Simulation summary

At the optB88-vdW//rev-vdW-DF2 level, (CH3)2NNH2 adsorbed on Ru(0001) precovered with 3.1 Me-amd per nm² (1.59 nm² cell, Me-amd: N,N'-dimethylacetamidinate) (remark: the same calculation in rev-vdW-DF2 missed its lab check on clean surfaces; the clean surface's cell may differ in width) shows a change in adsorption energy from the clean surface (positive if weaker) of 1.37 eV. At the RPBE//rev-vdW-DF2 level, Rh(EtCp)(CO)2 adsorbed on Rh(111) precovered with 7.6 O per nm² (1.57 nm² cell) (remark: the same calculation in rev-vdW-DF2 missed its lab check on clean surfaces; the layer rearranges into a higher form than its reference, and a lower one may exist; it may split as it lands; the layer has a lower arrangement that the search missed; the search may have missed a lower arrangement of the layer) shows a change in adsorption energy from the clean surface (positive if weaker) of 1.04 eV. At the r2SCAN+rVV10//rev-vdW-DF2 level, H2O adsorbed on the Mo(110) surface at an ethylbenzene precoverage of 1.7 nm⁻² (1.75 nm² cell, PhEt: ethylbenzene) (remark: the same calculation in rev-vdW-DF2 missed its lab check on clean surfaces; the search may have missed a lower arrangement of the layer; the clean surface's cell may differ in width) shows a change in adsorption energy from the clean surface (positive if weaker) of 0.15 eV. According to optB88-vdW//rev-vdW-DF2, Ir(C2H4)2Cp adsorbed on Ir(111) precovered with 3.7 NH per nm² (surface cell area 1.61 nm²) (remark: the same calculation in rev-vdW-DF2 missed its lab check on clean surfaces; the layer has a lower arrangement that the search missed; the search may have missed a lower arrangement of the layer; it binds differently on the clean surface) has a change in adsorption energy from the clean surface (positive if weaker) of 0.02 eV.